Computed values

MgCa3O4 in Cmmm
functional: r²SCAN, of the electrons alone, at long wavelengths
refr. index: 1.865
double refraction: 0.003